Relaxed structures from a DFT study of interstitial H near the interface of Al2O3 on Ge(001)

They can include metastable forms and reference structures, such as a clean host or a free molecule. Learned potentials proposed many of the starting structures, and made any amorphous part.

A periodic cell (Al52Ge96H5O90, charge +1), relaxed in r2SCAN:
243
Lattice="11.3521 0 0 0 11.3521 0 0.9681 0.4424 29.8057" pbc="T T T"
O 8.521 8.746 0.083
Ge 5.02 10.573 0.416
Ge 2.058 1.956 0.521
Ge 4.395 4.231 0.483
Ge 7.476 1.425 0.681
Ge 10.594 4.882 0.73
Ge 1.076 6.543 0.813
Ge 7.462 7.444 0.834
Ge 9.876 9.709 0.876
Ge 3.358 0.322 1.887
Ge 5.978 2.938 1.914
Ge 0.299 3.04 1.916
Ge 3.08 5.745 1.955
Ge 5.833 8.804 1.973
Ge 8.853 5.859 2.103
Ge 0.243 8.476 2.071
Ge 8.774 0.071 2.184
Ge 1.76 10.128 3.213
Ge 4.47 7.262 3.331
Ge 10.286 1.561 3.383
Ge 7.343 4.414 3.366
Ge 4.639 1.6 3.496
Ge 1.763 4.312 3.463
Ge 7.337 10.008 3.536
Ge 10.193 7.237 3.622
Ge 0.37 0.144 4.77
Ge 8.806 2.984 4.778
Ge 5.941 5.863 4.775
Ge 3.088 8.693 4.759
Ge 5.988 0.139 4.906
Ge 3.168 2.952 4.901
Ge 0.322 5.754 4.868
Ge 8.776 8.657 4.969
Ge 4.568 4.436 6.249
Ge 1.706 7.254 6.234
Ge 4.524 10.063 6.239
Ge 10.262 10.115 6.246
Ge 1.739 1.529 6.281
Ge 7.424 1.574 6.268
Ge 10.222 4.37 6.251
Ge 7.35 7.209 6.299
Ge 3.148 0.115 7.69
Ge 8.852 0.168 7.681
Ge 0.29 2.964 7.664
Ge 5.987 3.003 7.663
Ge 3.141 5.846 7.656
Ge 8.813 5.793 7.671
Ge 0.284 8.656 7.665
Ge 5.942 8.665 7.672
Ge 4.571 1.563 9.09
Ge 10.249 1.576 9.114
Ge 1.715 4.409 9.073
Ge 7.416 4.387 9.095
Ge 10.215 7.228 9.104
Ge 4.543 7.251 9.088
Ge 1.711 10.062 9.076
Ge 7.398 10.083 9.072
Ge 6.024 0.173 10.515
Ge 3.107 2.96 10.497
Ge 8.818 2.975 10.527
Ge 5.997 5.837 10.456
Ge 11.662 5.818 10.528
Ge 3.108 8.649 10.487
Ge 8.788 8.654 10.516
Ge 11.683 11.503 10.483
Ge 4.568 4.419 11.82
Ge 4.538 10.082 11.843
Ge 10.262 4.356 11.946
Ge 7.358 7.22 11.948
Ge 10.23 10.127 11.86
Ge 1.702 1.536 11.976
Ge 7.44 1.577 11.994
Ge 1.708 7.279 11.962
Ge 5.949 3.061 13.293
Ge 3.18 5.799 13.267
Ge 8.847 5.797 13.32
Ge 5.881 8.682 13.297
Ge 11.618 8.773 13.32
Ge 3.183 11.461 13.338
Ge 11.578 2.868 13.45
Ge 8.948 11.519 13.39
Ge 1.807 4.329 14.649
Ge 7.366 10.1 14.596
Ge 4.671 1.506 14.705
Ge 10.202 7.332 14.686
Ge 7.469 4.337 14.762
Ge 4.5 7.222 14.769
Ge 1.694 10.157 14.827
Ge 10.071 1.662 15.125
Ge 11.769 5.907 15.834
Ge 6.444 0.486 15.975
Ge 6.286 6.066 15.992
Ge 8.564 8.595 16.036
Ge 3.133 2.802 16.087
Ge 2.782 8.378 16.156
Ge 0.641 0.465 16.446
Ge 7.876 2.492 16.394
O 7.48 7.252 16.683
O 1.482 7.102 16.85
H 11.044 5.224 17.008
O 1.797 1.861 17.073
O 6.356 3.139 17.379
O 9.095 9.531 17.397
H 5.927 11.527 17.368
O 3.412 9.252 17.536
O 3.573 3.532 17.651
O 5.772 5.853 17.717
H 1.737 10.318 17.885
O 0.825 10.676 18.004
O 8.683 2.319 18.061
O 6.409 9.15 18.168
Al 5.242 4.229 18.403
Al 6.555 7.358 18.55
Al 1.849 3.141 18.574
Al 0.985 6.716 18.6
Al 4.722 9.189 18.69
O 1.684 5.063 18.811
Al 7.034 2.401 18.994
O 11.41 3.029 18.968
Al 8.328 9.364 18.991
O 5.766 1.26 19.209
O 10.727 6.179 19.319
O 1.309 8.23 19.322
O 8.103 7.584 19.39
Al 9.846 2.216 19.534
O 5.001 7.682 19.564
Al 11.717 9.644 19.57
O 6.596 3.945 19.727
O 4.356 4.766 19.828
O 10.052 9.128 19.842
O 4.425 10.401 19.941
Al 11.194 4.554 20.031
O 7.687 10.64 20.043
O 2.486 2.991 20.229
Al 6.003 11.285 20.224
Al 9.748 7.387 20.329
O 8.097 1.874 20.36
Al 2.705 4.907 20.353
O 10.268 0.663 20.504
O 9.761 3.718 20.676
O 1.344 10.67 20.745
Al 5.619 4.412 21.143
O 2.96 6.54 21.119
Al 3.098 10.47 21.139
O 1.045 4.958 21.278
Al 4.514 7.483 21.277
Al 8.509 11.647 21.365
Al 8.411 3.102 21.626
Al 11.586 0.455 21.673
O 5.654 6.116 21.682
O 11.145 7.368 21.707
O 8.761 6.938 21.813
Al 2.719 2.384 21.886
Al 1.382 6.61 21.924
O 3.445 0.649 22.036
O 3.501 8.972 22.017
O 6.273 11.536 21.989
O 4.557 3.289 22.067
O 6.239 8.502 22.103
O 0.952 1.901 22.322
O 7.255 4.193 22.339
Al 7.061 6.965 22.29
O 8.848 1.648 22.575
O 8.491 10.318 22.68
Al 4.916 0.6 23.075
Al 10.026 7.085 23.059
Al 6.756 9.84 23.131
O 11.252 10.885 23.16
O 2.568 3.245 23.502
O 1.684 6.721 23.588
Al 4.289 3.452 23.825
Al 3.843 9.051 23.776
O 5.106 10.364 23.855
O 7.391 6.428 23.954
Al 9.748 10.232 23.989
Al 0.889 2.69 24.065
Al 7.108 4.57 24.105
O 10.373 5.768 24.229
O 9.99 8.438 24.177
O 4.827 1.823 24.325
Al 8.868 1.818 24.297
O 10.291 2.885 24.436
O 4.439 7.577 24.376
O 5.303 4.763 24.525
O 7.375 2.747 24.571
O 2.578 10.007 24.642
Al 1.036 10.903 24.569
Al 12.121 5.916 24.73
O 7.132 9.102 24.844
O 9.012 11.551 25.004
O 1.312 1.224 25.054
O 0.873 4.233 25.188
Al 9.927 4.392 25.402
Al 4.9 6.329 25.444
Al 7.643 7.448 25.383
O 11.2 10.054 25.584
O 8.148 4.703 25.677
Al 10.716 8.242 25.949
Al 5.167 1.458 26.071
O 12.011 6.964 26.15
O 6.571 11.717 26.191
Al 7.299 3.229 26.336
Al 6.419 9.958 26.288
O 9.045 7.623 26.418
Al 3.233 10.133 26.374
O 3.715 0.564 26.463
O 6.337 6.871 26.475
O 2.764 3.084 26.659
O 3.764 5.866 26.718
Al 8.386 11.664 26.749
Al 2.119 1.43 26.767
O 5.652 2.971 26.825
O 8.508 2.135 26.917
Al 0.908 3.83 26.967
O 2.749 8.493 26.966
O 4.871 9.582 26.955
O 10.446 4.047 27.055
O 1.684 10.959 27.227
Al 2.139 6.82 27.276
O 7.912 9.944 27.335
Al 11.258 10.56 27.447
O 11.932 2.156 27.491
Al 3.464 4.336 27.617
O 9.978 11.731 27.587
O 10.713 8.893 27.664
Al 10.137 2.265 27.772
O 1.775 5.075 27.876
Al 8.983 8.651 27.958
Al 6.396 6.813 28.285
Al 3.881 8.601 28.436
O 6.236 5.175 28.873
O 8.004 7.442 28.908
H 5.542 10.529 28.869
O 2.607 1.352 28.989
O 2.555 7.312 28.977
Al 2.132 11.03 28.999
O 5.253 7.785 29.074
H 10.972 5.052 29.166
O 11.767 10.787 29.309
O 9.611 2.597 29.436
O 3.956 3.764 29.37
O 3.297 9.911 29.454
O 7.32 0.746 29.659

A periodic cell (Al52Ge96H5O90, charge +1), relaxed in r2SCAN:
243
Lattice="11.3521 0 0 0 11.3521 0 0.9681 0.4424 29.8057" pbc="T T T"
O 8.527 8.75 0.081
Ge 5.029 10.567 0.431
Ge 2.068 1.956 0.516
Ge 4.402 4.228 0.475
Ge 7.491 1.415 0.699
Ge 10.599 4.872 0.734
Ge 1.078 6.535 0.811
Ge 7.467 7.446 0.831
Ge 9.885 9.711 0.873
Ge 3.362 0.318 1.89
Ge 5.984 2.934 1.914
Ge 0.307 3.03 1.917
Ge 3.087 5.738 1.95
Ge 5.841 8.796 1.985
Ge 8.857 5.854 2.101
Ge 0.25 8.471 2.067
Ge 8.783 0.058 2.2
Ge 1.768 10.117 3.216
Ge 4.479 7.248 3.334
Ge 10.298 1.549 3.389
Ge 7.351 4.406 3.369
Ge 4.648 1.592 3.498
Ge 1.773 4.302 3.461
Ge 7.348 9.995 3.548
Ge 10.201 7.231 3.62
Ge 0.379 0.13 4.777
Ge 8.816 2.97 4.781
Ge 5.948 5.849 4.782
Ge 3.096 8.679 4.761
Ge 5.996 0.129 4.91
Ge 3.176 2.941 4.902
Ge 0.33 5.744 4.866
Ge 8.787 8.642 4.976
Ge 1.715 7.236 6.238
Ge 4.535 10.048 6.24
Ge 1.75 1.513 6.286
Ge 7.434 1.561 6.275
Ge 4.575 4.419 6.256
Ge 10.235 4.354 6.252
Ge 7.363 7.194 6.305
Ge 10.271 10.1 6.253
Ge 8.858 0.15 7.691
Ge 0.302 2.948 7.67
Ge 5.996 2.987 7.67
Ge 3.147 5.825 7.663
Ge 8.823 5.771 7.672
Ge 0.292 8.636 7.668
Ge 5.951 8.649 7.675
Ge 3.161 11.449 7.692
Ge 4.583 1.54 9.097
Ge 10.256 1.562 9.12
Ge 1.73 4.382 9.089
Ge 7.422 4.375 9.102
Ge 4.558 7.228 9.088
Ge 10.23 7.198 9.103
Ge 1.726 10.039 9.074
Ge 7.403 10.063 9.085
Ge 3.133 2.935 10.515
Ge 8.821 2.965 10.532
Ge 6.005 5.823 10.471
Ge 11.674 5.792 10.539
Ge 3.122 8.62 10.484
Ge 8.789 8.609 10.509
Ge 0.347 11.485 10.475
Ge 6.026 11.506 10.534
Ge 4.596 4.392 11.847
Ge 10.253 10.076 11.818
Ge 4.54 10.047 11.854
Ge 1.724 1.503 11.982
Ge 7.437 1.578 12.005
Ge 10.25 4.352 11.957
Ge 1.739 7.242 11.964
Ge 7.367 7.193 11.976
Ge 3.221 5.776 13.293
Ge 5.886 8.656 13.319
Ge 11.642 8.738 13.288
Ge 8.929 11.446 13.311
Ge 11.595 2.859 13.418
Ge 5.968 3.061 13.361
Ge 8.823 5.756 13.373
Ge 3.181 11.405 13.361
Ge 7.351 10.122 14.596
Ge 4.663 1.471 14.721
Ge 1.778 4.337 14.652
Ge 10.206 7.345 14.66
Ge 4.542 7.184 14.818
Ge 1.688 10.075 14.841
Ge 7.508 4.273 14.898
Ge 10.264 1.399 14.983
Ge 11.723 5.895 15.833
Ge 6.527 0.572 15.972
Ge 2.943 2.644 16.012
Ge 6.403 6.11 16.048
Ge 8.623 8.679 16.015
Ge 8.333 2.301 16.186
Ge 2.769 8.32 16.157
Ge 0.582 0.256 16.516
O 7.6 7.321 16.656
O 1.464 7.049 16.834
O 1.592 1.814 17.011
H 10.991 5.19 16.988
O 9.111 9.639 17.375
H 6.118 11.587 17.389
O 6.196 3.325 17.523
O 3.355 9.183 17.523
O 3.455 3.192 17.704
O 5.923 6.062 17.809
O 8.697 2.326 17.976
H 4.164 2.596 18.048
O 6.259 9.238 17.997
O 11.736 10.885 18.067
Al 1.731 3.063 18.61
Al 5.657 4.537 18.623
Al 1.019 6.683 18.598
Al 6.61 7.597 18.553
O 1.758 5.016 18.724
Al 4.644 9.214 18.656
Al 7.001 2.407 18.859
O 11.347 3.033 19.014
Al 8.579 9.475 19.043
O 5.705 1.298 19.163
O 10.745 6.174 19.318
O 1.319 8.219 19.278
O 8.164 7.739 19.372
Al 11.812 9.715 19.402
Al 9.803 2.187 19.552
O 5.052 7.775 19.607
O 4.444 4.716 19.828
O 6.801 3.96 19.947
O 10.17 9.161 19.872
O 4.394 10.44 19.908
O 7.684 10.648 20.007
Al 11.106 4.551 20.07
O 8.064 1.837 20.223
O 2.489 2.966 20.22
Al 5.988 11.294 20.153
Al 2.742 4.869 20.283
Al 9.81 7.426 20.344
O 10.208 0.691 20.576
O 9.66 3.739 20.651
O 1.36 10.7 20.697
O 2.97 6.515 21.054
Al 3.091 10.497 21.119
O 1.055 4.932 21.211
Al 5.614 4.432 21.276
Al 4.499 7.517 21.273
Al 8.437 0.349 21.364
Al 8.178 3.186 21.436
Al 11.579 0.426 21.648
O 5.627 6.155 21.704
O 11.151 7.32 21.727
O 8.751 6.955 21.792
Al 2.676 2.385 21.902
Al 1.399 6.563 21.899
O 6.257 11.581 21.918
O 3.432 0.668 22.037
O 3.495 8.988 22.004
O 4.496 3.321 22.099
O 6.249 8.526 22.127
O 0.922 1.888 22.313
Al 7.054 6.986 22.308
O 7.162 4.227 22.418
O 8.63 1.769 22.5
O 8.47 10.372 22.684
Al 4.924 0.641 23.039
Al 10.001 7.081 23.062
Al 6.759 9.859 23.144
O 11.251 10.878 23.149
O 2.516 3.243 23.519
O 1.73 6.621 23.561
Al 3.855 9.092 23.761
O 5.116 10.408 23.827
Al 4.232 3.472 23.865
O 7.393 6.444 23.97
Al 9.739 10.26 23.986
Al 0.836 2.68 24.061
Al 8.801 1.864 24.212
Al 7.079 4.587 24.17
O 10.359 5.777 24.234
O 9.968 8.453 24.163
O 4.816 1.845 24.315
O 10.252 2.883 24.407
O 4.436 7.621 24.383
O 5.263 4.79 24.546
O 7.339 2.77 24.64
O 2.578 10.02 24.635
Al 1.029 10.906 24.557
Al 12.112 5.908 24.719
O 7.125 9.129 24.856
O 8.997 11.612 24.97
O 1.283 1.225 25.055
O 12.169 4.225 25.194
Al 9.921 4.384 25.404
Al 4.88 6.366 25.449
Al 7.635 7.474 25.391
O 11.184 10.063 25.57
O 8.142 4.72 25.717
Al 10.707 8.252 25.939
Al 5.159 1.48 26.06
O 12.014 6.979 26.124
O 6.562 0.388 26.188
Al 6.418 9.984 26.304
O 3.709 0.576 26.447
Al 7.285 3.249 26.397
O 9.039 7.645 26.419
Al 3.232 10.142 26.369
O 6.326 6.894 26.478
O 2.756 3.095 26.628
O 3.756 5.882 26.721
Al 8.384 11.703 26.73
Al 2.111 1.438 26.752
O 5.613 2.998 26.841
O 8.463 2.153 27.023
Al 0.897 3.832 26.971
O 2.749 8.501 26.962
O 4.869 9.6 26.962
O 10.431 4.033 27.064
O 1.683 10.964 27.22
Al 2.135 6.825 27.27
O 7.92 9.976 27.333
Al 11.257 10.571 27.434
O 11.94 2.163 27.507
Al 3.474 4.332 27.597
O 9.986 11.748 27.551
O 10.716 8.904 27.656
Al 10.136 2.268 27.793
O 1.774 5.077 27.865
Al 8.983 8.675 27.958
Al 6.392 6.825 28.287
Al 3.871 8.608 28.438
O 6.251 5.183 28.872
O 7.997 7.464 28.904
H 5.552 10.518 28.886
O 2.621 1.357 28.982
O 2.538 7.322 28.973
Al 2.128 11.04 28.992
O 5.239 7.784 29.078
H 10.979 5.042 29.169
O 11.761 10.803 29.303
O 3.959 3.768 29.362
O 9.661 2.571 29.48
O 3.287 9.918 29.456
O 7.332 0.736 29.681

A periodic cell (Al52Ge96H5O90, charge -1), relaxed in r2SCAN:
243
Lattice="11.3521 0 0 0 11.3521 0 0.9681 0.4424 29.8057" pbc="T T T"
O 8.511 8.734 0.077
Ge 5.007 10.566 0.415
Ge 2.048 1.945 0.518
Ge 4.389 4.22 0.483
Ge 7.467 1.412 0.686
Ge 10.577 4.87 0.726
Ge 1.061 6.529 0.81
Ge 7.447 7.433 0.834
Ge 9.867 9.695 0.877
Ge 3.341 0.309 1.889
Ge 5.963 2.924 1.913
Ge 0.278 3.022 1.908
Ge 3.063 5.729 1.952
Ge 5.813 8.791 1.97
Ge 8.834 5.842 2.101
Ge 0.225 8.457 2.073
Ge 8.758 0.052 2.184
Ge 1.736 10.109 3.212
Ge 4.448 7.246 3.328
Ge 10.264 1.543 3.381
Ge 7.321 4.399 3.366
Ge 4.62 1.589 3.496
Ge 1.742 4.295 3.456
Ge 7.315 9.993 3.535
Ge 10.171 7.22 3.622
Ge 0.34 0.119 4.766
Ge 8.779 2.962 4.778
Ge 5.912 5.842 4.774
Ge 3.061 8.672 4.758
Ge 5.962 0.121 4.905
Ge 3.143 2.938 4.898
Ge 0.297 5.734 4.867
Ge 8.75 8.639 4.966
Ge 10.195 4.346 6.246
Ge 1.676 7.232 6.238
Ge 4.493 10.044 6.233
Ge 1.711 1.503 6.263
Ge 7.393 1.555 6.274
Ge 4.537 4.42 6.256
Ge 7.322 7.191 6.289
Ge 10.228 10.095 6.251
Ge 0.261 2.926 7.647
Ge 8.812 0.144 7.691
Ge 5.949 2.979 7.671
Ge 3.106 5.823 7.669
Ge 8.778 5.77 7.657
Ge 0.248 8.631 7.669
Ge 5.909 8.642 7.661
Ge 3.112 11.448 7.678
Ge 4.522 1.532 9.094
Ge 10.217 1.557 9.112
Ge 1.682 4.352 9.064
Ge 7.38 4.377 9.088
Ge 4.513 7.243 9.089
Ge 10.177 7.191 9.098
Ge 1.673 10.053 9.069
Ge 7.346 10.057 9.077
Ge 3.064 2.916 10.519
Ge 8.786 2.968 10.51
Ge 11.616 5.747 10.501
Ge 5.951 5.817 10.455
Ge 8.738 8.617 10.503
Ge 3.08 8.656 10.478
Ge 5.959 11.493 10.526
Ge 11.645 11.485 10.49
Ge 4.54 4.381 11.821
Ge 10.185 10.084 11.836
Ge 7.391 1.572 11.948
Ge 1.687 7.211 11.867
Ge 4.463 10.085 11.903
Ge 1.648 1.503 12.022
Ge 10.224 4.316 11.969
Ge 7.31 7.198 11.953
Ge 3.128 5.771 13.227
Ge 11.584 8.644 13.207
Ge 5.933 3.032 13.295
Ge 8.782 5.755 13.326
Ge 5.814 8.638 13.313
Ge 8.86 11.5 13.316
Ge 3.097 11.445 13.448
Ge 11.502 2.814 13.501
Ge 7.271 10.143 14.547
Ge 1.743 4.339 14.62
Ge 10.14 7.324 14.643
Ge 4.568 1.614 14.753
Ge 7.456 4.295 14.809
Ge 4.466 7.134 14.778
Ge 1.558 9.949 14.764
Ge 10.061 1.411 15.109
Ge 11.704 5.911 15.81
Ge 6.373 0.544 15.939
Ge 6.256 6.03 16.046
Ge 8.535 8.681 15.951
Ge 3.373 3.272 16.112
Ge 2.76 8.304 16.119
H 1.534 1.13 16.383
Ge 8.003 2.394 16.38
Ge 11.794 11.416 16.357
O 7.427 7.392 16.56
O 4.389 4.514 16.819
O 1.426 7.078 16.835
H 10.992 5.207 16.982
O 9.103 9.563 17.33
H 5.881 11.471 17.306
O 6.523 3.102 17.43
O 3.537 9.111 17.434
O 2.535 2.54 17.465
O 6.165 5.915 17.856
O 11.714 10.804 17.996
O 8.766 2.215 18.09
O 6.465 9.255 18.217
Al 5.462 4.348 18.313
Al 6.679 7.478 18.541
Al 1.008 6.721 18.595
Al 4.751 9.191 18.645
Al 1.697 3.244 18.749
O 1.781 5.102 18.799
Al 7.078 2.359 18.995
Al 8.457 9.437 18.968
O 11.332 3.115 19.069
O 5.806 1.232 19.236
O 10.746 6.201 19.348
O 1.335 8.237 19.309
O 8.203 7.667 19.385
Al 11.776 9.723 19.363
O 5.073 7.707 19.549
Al 9.836 2.198 19.588
O 4.41 4.684 19.718
O 6.705 3.916 19.786
O 10.13 9.181 19.828
O 4.442 10.383 19.917
O 7.76 10.638 20.074
Al 11.091 4.616 20.155
Al 6.05 11.221 20.191
O 2.466 3.071 20.323
Al 2.782 4.938 20.332
Al 9.811 7.47 20.332
O 8.111 1.844 20.381
O 10.273 0.697 20.599
O 1.377 10.695 20.686
O 9.71 3.736 20.777
Al 5.625 4.397 21.099
O 3.035 6.538 21.129
Al 3.109 10.476 21.085
Al 4.582 7.514 21.247
O 1.049 5.026 21.272
Al 8.555 11.646 21.382
Al 8.325 3.096 21.627
O 5.682 6.103 21.637
Al 11.636 0.415 21.665
O 11.177 7.413 21.731
O 8.791 6.957 21.811
Al 2.728 2.389 21.919
Al 1.428 6.661 21.904
O 3.452 0.648 22.033
O 3.517 8.987 22.006
O 6.257 11.456 21.988
O 4.548 3.322 22.068
O 6.241 8.471 22.12
Al 7.088 6.933 22.275
O 0.972 1.872 22.358
O 7.222 4.194 22.392
O 8.761 1.653 22.61
O 8.504 10.31 22.701
Al 4.915 0.57 23.064
Al 10.049 7.096 23.056
Al 6.758 9.841 23.112
O 11.273 10.865 23.168
O 2.582 3.231 23.544
O 1.706 6.726 23.583
Al 4.308 3.453 23.822
Al 3.843 9.047 23.762
O 5.109 10.353 23.887
O 7.396 6.421 23.958
Al 9.759 10.232 23.995
Al 0.895 2.671 24.076
Al 7.107 4.57 24.136
O 10.383 5.769 24.229
O 9.998 8.435 24.195
O 4.85 1.814 24.306
Al 8.856 1.819 24.314
O 4.431 7.584 24.398
O 10.291 2.872 24.456
O 7.371 2.749 24.622
O 5.302 4.763 24.553
O 2.582 9.999 24.646
Al 1.044 10.896 24.573
Al 12.134 5.913 24.713
O 7.139 9.097 24.845
O 9.027 11.551 25.023
O 1.31 1.213 25.081
O 0.866 4.231 25.192
Al 9.939 4.39 25.404
Al 4.899 6.331 25.45
Al 7.649 7.448 25.379
O 11.213 10.048 25.598
O 8.159 4.707 25.704
Al 10.719 8.234 25.951
Al 5.178 1.455 26.055
O 12.019 6.958 26.143
O 6.577 11.712 26.195
Al 6.42 9.954 26.277
Al 7.303 3.233 26.371
O 9.047 7.615 26.425
Al 3.246 10.127 26.367
O 3.724 0.562 26.455
O 6.341 6.867 26.476
O 2.758 3.079 26.668
O 3.767 5.864 26.728
Al 2.126 1.42 26.784
O 5.647 2.964 26.838
Al 8.39 11.659 26.761
O 8.5 2.128 26.96
Al 0.91 3.822 26.97
O 2.757 8.488 26.965
O 4.878 9.58 26.966
O 10.449 4.037 27.063
O 1.696 10.947 27.237
Al 2.14 6.814 27.274
O 7.913 9.938 27.338
Al 11.265 10.551 27.449
O 11.936 2.151 27.511
Al 3.465 4.33 27.619
O 9.984 11.723 27.599
O 10.716 8.883 27.669
Al 10.141 2.258 27.788
O 1.774 5.071 27.876
Al 8.982 8.644 27.961
Al 6.394 6.802 28.282
Al 3.88 8.593 28.437
O 6.234 5.164 28.87
O 7.997 7.432 28.905
H 5.537 10.528 28.863
O 2.617 1.336 28.98
O 2.54 7.312 28.975
Al 2.136 11.014 29.006
O 5.245 7.766 29.073
H 10.96 5.05 29.158
O 11.771 10.775 29.314
O 3.949 3.755 29.366
O 9.617 2.587 29.454
O 3.301 9.897 29.464
O 7.313 0.736 29.655
